Calculated properties

Compound	Space group	System	Method	Remark	Change of the net moment by a vacancy [μB]
Sr2NiNbO6	I4/m	neutral vacant O site (Va_O)	r²SCAN	-	2
mercury(II) tellurite	P-1	neutral vacant O site (Va_O)	r²SCAN	-	0.00
Sc7In3N2	I4/mmm	neutral vacant N site (Va_N)	r²SCAN	-	0.00
PtZnSn	F-43m	neutral vacant Zn site (Va_Zn)	r²SCAN	-	0.00
Sr3Ga3N5	C2/c	neutral vacant N site (Va_N)	r²SCAN	unsure	0.00
Cu6TaO8	I422	neutral vacant O site (Va_O)	r²SCAN	-	0.50
Li3Pt	Fm-3m	neutral vacant Pt site (Va_Pt)	r²SCAN	-	0.00
SrSnO3	R-3	neutral Sn vacancy	r²SCAN	-	2
Heusler Ru2MnSi	Fm-3m	neutral vacant Mn site (Va_Mn)	r²SCAN	-	3.77
Ga4Al2O9	P-3c1	neutral O vacancy	r²SCAN	-	0.00
Ti6ON5	C2/m	neutral vacant N site (Va_N)	r²SCAN	-	0.00
manganese metasilicate	C2/c	neutral vacant O site (Va_O)	r2SCAN+U	-	0.00
Cu2CdSnTe2Se2	Fmm2	neutral vacant Te site (Va_Te)	r2SCAN+rVV10	-	0.00
YTaN2	R-3m	neutral vacant N site (Va_N)	r²SCAN	-	0.00
AgCuZnSiTe4	I-4	neutral vacant Zn site (Va_Zn)	r2SCAN+rVV10	-	0.00
cadmium pyroantimonate	Imma	neutral vacant O site (Va_O)	r²SCAN	-	0.00
NaPd3Sn2	P6mm	neutral Pd vacancy	r²SCAN	-	0.00
Ba3Ga2O6	I4/mmm	neutral O vacancy	r²SCAN	-	0.00
hafnium titanate	P21212	neutral vacant Hf site (Va_Hf)	r²SCAN	-	0.00
BaPd5	P6/mmm	neutral vacant Ba site (Va_Ba)	r²SCAN	-	0.00
warwickite-type MgGaO(BO3)	-	neutral vacant O site (Va_O)	HSE06	-	0.00
TmNiSi2	Cmcm	neutral vacant Ni site (Va_Ni)	r²SCAN	4f moments left out	0.00
LiNbO3-type MgTiO3	R3c	neutral O vacancy	r²SCAN	-	0.00
CsDyCdSe3	Cmcm	neutral vacant Se site (Va_Se)	r2SCAN+rVV10	4f moments left out	0.00
m-lanthanum niobate	-	neutral vacant La site (Va_La)	r²SCAN	-	1
K2Bi8Se13	C2/m	neutral vacant Se site (Va_Se)	r²SCAN	-	0.00
dicalcium ruthenate	Pbca	neutral vacant O site (Va_O)	r²SCAN	-	0.00
Li2SnN2	I-42d	neutral vacant N site (Va_N)	r²SCAN	-	1
nickel orthotitanate	P4322	neutral vacant O site (Va_O)	r²SCAN	-	0.00
melilite-type Dy2Be2GeO7	-	neutral vacant O site (Va_O)	r²SCAN	4f moments left out	0.00
BaCdSe2	Pnma	neutral vacant Cd site (Va_Cd)	r2SCAN+rVV10	-	0.00
Y3ScO6	Ia-3	neutral Sc vacancy	r²SCAN	-	1